Computed values

## rhombohedral B$_{2}$GaO$_{6}$Sc (R-3)
HSE results
computed smallest direct gap: 6.67 eV